Computed values

Q: What does r²SCAN+rVV10 give for an uncharged 180° domain wall in an SnS-type monolayer of PbSnTe2 (Sn and Te above, Pb and Te below) (started on a row with a lower metal, two walls per 10 cells) (remark: not checked against measurements; the walls overlap; the wall may be at a saddle, and functionals differ widely)?
A: The DW energy EDW (negative if the striped state is preferred) is 6.15 meV/Å and the maximum polar displacement between domain walls normalized to the single-domain value is 0.70.

Q: What does LDA give for an uncharged 180° domain wall in a CuInP2S6-type monolayer of CuSbP2S6 (started between two rows of mobile ions, two walls per 4 cells) (remark: not checked against measurements; the wall may be at a saddle, and functionals differ widely)?
A: The DW energy EDW (negative if the striped state is preferred) is -6.93 meV/Å, the wall width (steepest-slope definition, between rows) is 5.7 angstrom and the maximum polar displacement between domain walls normalized to the single-domain value is 0.96.

Q: What does PBEsol give for an uncharged 180-degree domain wall in monolayer PbGeSe₂ with the SnS structure (Pb and Se below, Ge and Se above) (supercell of 6 cells with a pair of walls, initialized on a top-metal row) (remark: not checked against measurements; the wall may be at a saddle, and functionals differ widely)?
A: The DW energy EDW (negative if the striped state is preferred) is 36.80 meV/Å and the maximum polar displacement between domain walls normalized to the single-domain value is 1.11.

Q: What does LDA give for an uncharged 180° domain wall in an SnS-type monolayer of Pb2STe (Pb and S above, Pb and Te below) (started on a row with an upper metal, two walls per 6 cells) (remark: not checked against measurements; the wall may be at a saddle, and functionals differ widely)?
A: The DW energy EDW (negative if the striped state is preferred) is 13.88 meV/Å and the maximum polar displacement between domain walls normalized to the single-domain value is 1.01.